Within MACE-MPA-0 (machine-learned potential), NbNa3O8 [No. 121] is found to have a lowest zone-centre optic mode frequency (negative when imaginary) of -33.09 cm^-1.
Experiment gives unstrained La2Si2O7 (phase not stated) a refractive index of 1.762 (at 589 nm, greatest principal value). Within r2SCAN meta-GGA, H-type La2Si2O7 [No. 2] (uniaxial ε_[010] = +1.5%, ε⊥ = 0) is found to have a lowest zone-centre optic mode frequency (negative when imaginary) of 47.87 cm^-1, a mean electronic dielectric constant ε∞ of 3.434 and a directionally averaged long-wavelength refractive index of 1.853.
Ta5Zr2 [No. 139] was studied in EAM (force field), where its lowest zone-centre optic mode frequency (negative when imaginary) equals 59.82 cm^-1.
Ga2Pd5Mg [No. 139] was studied in PET-MAD-S 1.6 (machine-learned potential), where its lowest zone-centre optic mode frequency (negative when imaginary) equals 95.31 cm^-1.
Within MACE-MPA-0 (machine-learned potential), ZrHfLa4O10 [No. 38] is found to have a lowest zone-centre optic mode frequency (negative when imaginary) of 49.06 cm^-1.
Within PET-MAD-S 1.6 (machine-learned potential), BaLa3Te4 [Cmmm] is found to have a lowest zone-centre optic mode frequency (negative when imaginary) of -68.77 cm^-1.
Within PET-OMat-S (machine-learned potential), AlMo7 [No. 225] is found to have a lowest zone-centre optic mode frequency (negative when imaginary) of 65.21 cm^-1.
Within SevenNet-0 (machine-learned potential), InWTiC [No. 186] is found to have a lowest zone-centre optic mode frequency (negative when imaginary) of 40.75 cm^-1.
Al5BNP3As2 [No. 6] was studied in DFT (PBEsol), where its lowest zone-centre optic mode frequency (negative when imaginary) equals 66.29 cm^-1.
Zn3HgMg3O7 [No. 160] was studied in SevenNet-0 (machine-learned potential), where its lowest zone-centre optic mode frequency (negative when imaginary) equals 20.71 cm^-1.
MnCo3 [P-6m2] was studied in rVV10 (remark: doubtful), where its lowest zone-centre optic mode frequency (negative when imaginary) equals 121.3 cm^-1.
Within GFN1-xTB (tight binding), CdPt8 [No. 139] is found to have a lowest zone-centre optic mode frequency (negative when imaginary) of 42.26 cm^-1.
Within DFT (PBEsol), HgZnSSe [No. 156] (ε_biax = -1.5% in the (10-10) plane) is found to have a lowest zone-centre optic mode frequency (negative when imaginary) of 32.38 cm^-1.
AlInSi2Te6 [P312] was studied in MACE-MPA-0+D3(BJ) (machine-learned potential), where its lowest zone-centre optic mode frequency (negative when imaginary) equals 46.45 cm^-1.
Within MACE-MPA-0 (machine-learned potential), Sn5STe4 [No. 166] is found to have a lowest zone-centre optic mode frequency (negative when imaginary) of -37.29 cm^-1.
Pt2FePd [Imm2] was studied in EAM (force field), where its lowest zone-centre optic mode frequency (negative when imaginary) equals -53.30 cm^-1.
Within DFT (PBEsol), Mn5Co [P-62m] is found to have a lowest zone-centre optic mode frequency (negative when imaginary) of 186.3 cm^-1, an optical reflectivity at a wavelength of 589 nm of 72.53 % and an index of refraction n for 589 nm light of 4.949.
Within r2SCAN meta-GGA, SnMg2SiN4 [No. 82] is found to have a lowest zone-centre optic mode frequency (negative when imaginary) of 235.4 cm^-1, a mean electronic dielectric constant ε∞ of 4.807, a directionally averaged long-wavelength refractive index of 2.192 and a double refraction (ne − no) of 0.083.
SnC6Si [No. 38] was studied in DFT (PBEsol), where its lowest zone-centre optic mode frequency (negative when imaginary) equals -42.74 cm^-1.
Within DFT (PBEsol), N-Nb2O5 [C2/m] (+3% biaxial strain in the (100) plane, other dimensions held) is found to have a lowest zone-centre optic mode frequency (negative when imaginary) of -264.3 cm^-1.
CuHg6 [No. 166] was studied in DFT (PBEsol), where its lowest zone-centre optic mode frequency (negative when imaginary) equals -37.52 cm^-1.
Within SevenNet-0 (machine-learned potential), Sn6Te5Se [C2/m] is found to have a lowest zone-centre optic mode frequency (negative when imaginary) of -30.26 cm^-1.
PtLi4O4 [No. 87] was studied in DFT (PBEsol), where its lowest zone-centre optic mode frequency (negative when imaginary) equals 174.9 cm^-1.
Ni7Nb [No. 187] was studied in SevenNet-l3i5 (machine-learned potential), where its lowest zone-centre optic mode frequency (negative when imaginary) equals 105.0 cm^-1.